With r2SCAN meta-GGA, we obtain for the (110) surface of Hf5Ru4Co (space group P4/mmm) (4.5 Å film) a density of states within about 0.2 eV of the Fermi energy of 0.601 states/eV per atom.